Calculated properties

formula; space group; system; functional; local magnetic moment on Os in the most stable configuration [μ_B]; relaxation volume Ω_rel of the lowest-energy state [Å³]; shortest Os-V distance in the lowest-energy state [Å]; shortest Os-Al distance in the lowest-energy state [Å]
hexagonal vanadium aluminium carbide (V2AlC); P6_3/mmc; Os diffusion via vacancies, occupying the Al lattice site, associated with a missing Al atom; r2SCAN; 0; -2.2; 2.68; 2.76